First-principles data

r2SCAN+rVV10 predicts that CaGeAs (P2_1/m) has an E_form of -0.75 eV atom⁻¹.
DFT (r2SCAN) gives Hg3Pt2 (R-3c) a total magnetic moment per atom of 0.00 μ_B/atom.
DFT (r2SCAN) predicts that Sn2Ti5B8 (P-6m2) has an average surface energy of the equilibrium crystal shape of 1.40 J m-2, a surface area fraction of the dominant form on the equilibrium crystal shape of 64 %, a degree of flatness of the equilibrium particle shape of 3.48, a Wulff shape elongation of 1, a sphericity of the Wulff shape of 0.71 and a 5 nm particle formation energy of -0.739 eV atom⁻¹.
Experimentally, Ni(NO3)2 (phase not stated) has a formation enthalpy of -0.478 eV/atom (298 K). r2SCAN+U+rVV10 predicts that nickel nitrate (P2_1/c) has an E_form of -0.59 eV atom⁻¹.
r2SCAN+U+rVV10 gives sodium cuprate(III) (Pmmn) a modulus of rigidity (G) of 54 GPa and a tensile modulus of 134 GPa.
DFT (r2SCAN) gives the (10-11) surface of RePt2 (P63/mmc) a work function φ of 5.28 eV.
r2SCAN+rVV10 predicts that Sc2CuCsSe4 (Cmcm) has a cell volume per atom of 24.4 Å³ per atom.
DFT (r2SCAN) predicts that Pt3Mg2La (P6/mmm) has a density of 11.19 g/cc, a cohesive energy per atom of 4.97 eV atom⁻¹ and a density of states at the Fermi level of 0.408 per eV per atom.
hybrid DFT (HSE06) gives Zr2La2O5Se2 (I4/mmm) a computed minimum direct band gap of 2.76 eV and a computed E_gap with SO coupling of 2.59 eV.
HSE06 with spin-orbit coupling where it matters, averaged at 300 K, over all directions predicts that luzonite-type Ga3InN4 has an average hole effective mass (HSE06) of 1.18 mₑ.
DFT (r2SCAN) predicts that AgAlO2 (P63/mmc) has a total magnetic moment per atom of 0.00 μ_B/atom.
r2SCAN+rVV10 gives CsSi3P2 (Fdd2) a total magnetic moment per atom of 0.00 μ_B/atom.
DFT (r2SCAN) predicts that Hf2Pb3O10 (Pca2_1) has a modulus of rigidity (G) of 61 GPa and a tensile modulus of 162 GPa.
HSEsol gives Ga16Cu15TlTe32 (P1) a computed band gap Eg of 1.35 eV.
DFT (r2SCAN) predicts that CoFeN (P4mm) (remark: the magnetic order is undecided) has a total magnetic moment per atom of 0.00 μ_B/atom.
DFT (r2SCAN) predicts that Ra2MgWO6 (Fm-3m) has a total magnetic moment per atom of 0.00 μ_B/atom.
r2SCAN+U+rVV10 predicts that Cu4CaO5 (Pmmn) has a modulus of rigidity (G) of 44 GPa and a tensile modulus of 114 GPa.
r2SCAN0 gives BaPd7ClF15 (R3) a cell volume per atom of 13.9 Å³ per atom.
r2SCAN+U+rVV10 gives copper metasilicate (Pmma) an E_form of -2.12 eV atom⁻¹.
hybrid DFT (HSE06) gives AlGa3Te4 (P3m1) a computed minimum direct band gap of 1.68 eV and a computed E_gap with SO coupling of 0.99 eV.
DFT (r2SCAN) gives GaPt6Ce2 (C2/m) (remark: the magnetic order is undecided) a largest site-resolved magnetic moment of 0.79 Bohr magnetons, a spontaneous magnetization of 0.00 T, a magnitude of the spin polarisation P at the Fermi energy of 0.00 % and an energy of the lowest non-ferromagnetic order relative to the ferromagnetic state of 0.0 meV per magnetic atom.
r2SCAN+rVV10 predicts that the (101) surface of titanium diantimonide (I4/mcm) has a specific surface energy of 1.17 J m-2.
hybrid DFT (HSE06) gives AlLiCs2As2 (Cmce) a computed band gap Eg of 1.93 eV.
DFT (PBEsol) predicts that the (103) surface of Fe2SmSi2 (I4/mmm) (spin polarization neglected) has a specific surface energy of 2.04 J m-2.
DFT (r2SCAN) predicts that SrSn2As2 (R-3m) has a bulk modulus B of 44 GPa.
DFT (r2SCAN) predicts that Zn20Ge2Si18AsN39 (P1) has a density of 5.05 g/cc, a formation energy with respect to competing phases of 81 meV/atom and a cohesive energy per atom of 4.71 eV atom⁻¹.
r2SCAN+DMFT at 600 K with U = 8 eV, paramagnetic gives Cr2GeO6 (P42/mnm) (u: 8.0, double counting: following, kelvin: 600) a PM-state E_gap (DMFT) of 0.0 eV, a largest long-lived local moment along one axis in paramagnetic DMFT of 1.97 Bohr magnetons and a largest instantaneous local magnetic moment along one axis from DMFT of 2.32 Bohr magnetons.
DFT (r2SCAN) gives AlZnNi2 (Fm-3m) a bulk modulus B of 174 GPa.
r2SCAN+rVV10 gives CaNa2Br4 (I4/mmm) an E_form of -2.00 eV atom⁻¹.
r2SCAN+rVV10 gives V2Tl3KSb2O12 (Pm) an E_form of -1.87 eV atom⁻¹.
hybrid DFT (HSE06) predicts that Ba2Ti2Si3O12 (P213) has a cell volume per atom of 13.1 Å³ per atom.
r2SCAN+rVV10 gives TiIn3Se3S2 (Pm) a modulus of rigidity (G) of 17 GPa and a tensile modulus of 44 GPa.